Ga2MgTe4 (No. 121) was studied in HSE06, where its electronic dielectric constant equals 7.66, its refractive index equals 2.77, its birefringence equals 0.111, its optical reflectivity at photon energies below Eg equals 0.220 and its electronic part of the polarisability (αel) equals 36.5 Å³ per formula unit. ZnSr2Sb2 (No. 36) was studied in r2SCAN and r2SCAN+rVV10, where its electronic dielectric constant equals 10.3, its vibrational part of the static dielectric constant equals 6.18, its refractive index equals 3.20, its birefringence equals 0.111, its optical reflectivity at photon energies below Eg equals 0.275 and its electronic part of the polarisability (αel) equals 28.6 Å³ per formula unit. Na3OCl (Pm-3m) was studied in r2SCAN, where its electronic dielectric constant equals 2.65, its vibrational part of the static dielectric constant equals 11.9, its refractive index equals 1.63, its birefringence equals 0.000, its optical reflectivity at photon energies below Eg equals 0.057 and its electronic part of the polarisability (αel) equals 7.56 Å³ per formula unit. Within HSE06, zincblende beryllium oxide is found to have an electronic dielectric constant of 2.94, a refractive index of 1.72, a birefringence of 0.000, an optical reflectivity at photon energies below Eg of 0.069 and an electronic part of the polarisability (αel) of 1.28 Å³ per formula unit. When BeO (P63mc) is measured, the electronic permittivity is 2.95 (square of refractive index). When BeO (bromellite, P63mc) is measured, the size of the birefringence is 0.015 (at 589 nm). When BeO (hexagonal, P63mc) is measured, the refractive index is 1.72 (at 589 nm). MnBaPF (No. 129) was studied in r2SCAN and HSE06, where its electronic dielectric constant equals 5.86, its vibrational part of the static dielectric constant equals 6.35, its refractive index equals 2.42, its birefringence equals 0.529, its optical reflectivity at photon energies below Eg equals 0.173 and its electronic part of the polarisability (αel) equals 12.2 Å³ per formula unit. RhF3 (Fd-3m) was studied in r2SCAN, where its electronic dielectric constant equals 3.71, its vibrational part of the static dielectric constant equals 0.92, its refractive index equals 1.93, its birefringence equals 0.000, its optical reflectivity at photon energies below Eg equals 0.100 and its electronic part of the polarisability (αel) equals 7.67 Å³ per formula unit. Pb3Cd3B4O12 (No. 176) was studied in r2SCAN, where its electronic dielectric constant equals 3.90, its vibrational part of the static dielectric constant equals 27.4, its refractive index equals 1.97, its birefringence equals 0.018, its optical reflectivity at photon energies below Eg equals 0.107 and its electronic part of the polarisability (αel) equals 35.8 Å³ per formula unit. Within r2SCAN, AuAg3Se2 (No. 155) is found to have an electronic dielectric constant of 11.6, a vibrational part of the static dielectric constant of 7.00, a refractive index of 3.41, a birefringence of 0.438, an optical reflectivity at photon energies below Eg of 0.299 and an electronic part of the polarisability (αel) of 24.9 Å³ per formula unit. Within HSE06, TaNiBiO6 (No. 102) is found to have an electronic dielectric constant of 5.26, a refractive index of 2.29, a birefringence of 0.183, an optical reflectivity at photon energies below Eg of 0.154 and an electronic part of the polarisability (αel) of 15.1 Å³ per formula unit. Within r2SCAN and HSE06, α-silver(II) fluoride (No. 61) is found to have an electronic dielectric constant of 3.77, a vibrational part of the static dielectric constant of 3.84, a refractive index of 1.94, a birefringence of 0.518, an optical reflectivity at photon energies below Eg of 0.103 and an electronic part of the polarisability (αel) of 4.80 Å³ per formula unit. In2SiSeS2 (No. 2) was studied in r2SCAN and r2SCAN+rVV10, where its electronic dielectric constant equals 8.67, its vibrational part of the static dielectric constant equals 36.3, its refractive index equals 2.95, its birefringence equals 0.392, its optical reflectivity at photon energies below Eg equals 0.243 and its electronic part of the polarisability (αel) equals 26.6 Å³ per formula unit. Within r2SCAN+U and HSE06, VZnCaF6 (No. 163) is found to have an electronic dielectric constant of 2.18, a vibrational part of the static dielectric constant of 3.88, a refractive index of 1.48, a birefringence of 0.031, an optical reflectivity at photon energies below Eg of 0.037 and an electronic part of the polarisability (αel) of 8.03 Å³ per formula unit.